First-principles data

formula  space group  system  theory  remark  result
Ir₂Hf₂Ca(100)  I4/mmm  8.8 Å film  hybrid DFT (HSE06)  -  work function Φ 3.3 eV
HfPo(101̄0)  P6₃/mmc  12.8 Å film  DFT (r2SCAN)  -  computed bandgap energy 0.0 eV
inverse spinel TiMg₂O₄  Imma  -  B3LYP  -  computed largest eigenvalue gap in the neighborhood of the Fermi level 4.619 eV; computed HOMO-LUMO gap 4.619 eV
Cu₂Zr₂GeSiAs₂  P4̄m2  point defect As_Cu[0] (site 2 of 2), 32-atom cell, from the pure elements  SOGGA11  doubtful: it includes the strain energy of another functional's geometry  defect formation enthalpy ΔH_f 2.4 eV
Sn₂TiS₂Se₄  C2/m  nanosheet, 1 layer  PET-OMat-S (machine-learned potential)  doubtful: it includes the strain energy of another functional's geometry  E_f -0.6 eV/atom
AlPt₂MgCa(100)  I4̄m2  12.3 Å film  DFT-PBEsol  -  work function Φ 3.7 eV
Cs3K2AuAs2  R-3m  -  DFT (r2SCAN)  -  computed bandgap energy 1.4 eV
Ba2CuAgAs2  Amm2  -  DFT-PBEsol  -  E_f -0.7 eV/atom
Ag₃PO₃  R3c  -  MACE-MPA-0 (machine-learned potential)  -  compression modulus 72 GPa
Mo₄As₃P  Pm  point defect Sb_As (site 1 of 3), 1 in 12  DFT (r2SCAN)  -  a-axis length 5.978 angstrom; cell length b 3.365 angstrom; unit-cell parameter c 6.387 angstrom; mean distance between the dopant and its 8 nearest neighbours 2.756 angstrom; ΔV/V (per-atom volumes) 1.424 %
LaCo2SiP  I4mm  neutral Si vacancy, 25-atom cell  DFT-PBEsol  -  DOS near E_F (about ±0.4 eV) 0.806 states/eV per atom; spin polarization near the Fermi level 9.61 %; total magnetization of the cell 2.963 μ_B; largest atomic spin magnetic moment 0.424 μ_B
AlB₂AsPSb  Cm  -  r2SCANh  -  volume per atom 17 A^3/atom
BaSr3S4  P4/mmm  -  hybrid DFT (HSE06)  -  volume per atom 29 A^3/atom
In2Si2O7  C2/m  Ge substituting for O (site 3 of 3), 1 in 28  DFT (r2SCAN)  -  a-axis length 6.779 angstrom; cell length b 8.755 angstrom; unit-cell parameter c 4.736 angstrom; d_avg (doped site to nearest atom) 1.960 angstrom; ΔV/V (per-atom volumes) 3.905 %
Al₈V₄Sc  I4/mmm  point defect Va_Al[0] (12-fold site), 26-atom cell, from the pure elements  WC  doubtful: it includes the strain energy of another functional's geometry  defect formation enthalpy ΔH_f 3.1 eV
CuPdPtHf(100)  I4̄m2  7.9 Å film  SOGGA  -  work function Φ 4.5 eV
NiTa₃  Pm3̄n  -  hybrid DFT (HSE06)  -  DOS near E_F (about ±0.4 eV) 0.742 states/eV per atom
Pt₂Nb₃Ti₄(0001)  P3̄m1  8.4 Å film  DFT-PBEsol  -  DOS near E_F (about ±0.2 eV) 1.898 states/eV per atom
ZrHfSiGeO₈  I4̄m2  -  SevenNet-0 (machine-learned potential)  -  E_f -2.9 eV/atom
Al₄Ni₂HfY  Amm2  -  DFT-PBEsol  -  DOS near E_F (about ±0.4 eV) 0.363 states/eV per atom
Y5InSe4  I4/m  (110) surface, 12.9 Å film  BLYP  -  computed bandgap energy 0.0 eV
Ga₂AgRhLa(100)  P4/nmm  6.5 Å film  DFT (r2SCAN)  -  work function Φ 3.7 eV
Sn₆Ge₅Si  P3m1  point defect Al_Ge (site 2 of 5), 1 in 15  hybrid DFT (HSE06)  -  DOS near E_F (about ±0.4 eV) 0.075 states/eV per atom
AlGa₄In(110)  C2/m  11.8 Å film  BEEF-vdW  doubtful: it includes the strain energy of another functional's geometry  surface energy γ 0.4 J/m^2
TaCo  P63/mmc  (10-10) surface, 12.9 Å film  r2SCAN+rVV10  -  work function Φ 4.6 eV
Fr2NbSeBr5  I4mm  (100) surface, 15.1 Å film  hybrid DFT (HSE06)  -  IP 6.7 eV
HgK₂Rb₂P₂  R3̄m  point defect Ag_Hg, 1 in 4  hybrid DFT (HSE06)  -  computed largest eigenvalue gap in the neighborhood of the Fermi level 0.774 eV; total magnetization of the cell 1 μ_B; largest atomic spin magnetic moment 0.172 μ_B
CuGd(110)  Pm3̄m  7.3 Å film  hybrid DFT (HSE06)  -  computed bandgap energy 0.0 eV
AlCuPd₂  I4/mmm  -  hybrid DFT (HSE06)  doubtful: it includes the strain energy of another functional's geometry  E_f -0.8 eV/atom
Pt₆Sr₂BSb  R3̄m  point defect P_B, 1 in 4  PET-MAD-S 1.6 (machine-learned potential)  -  ΔE_sub -0.6 eV
Cs2PdH2  Pnnm  (001) surface, 16.3 Å film  PET-OMat-S+D3(BJ) (machine-learned potential)  -  surface energy γ 0.3 J/m^2
FePdSb4  P21/c  -  DFT-PBEsol  -  shortest interatomic contact 2.465 angstrom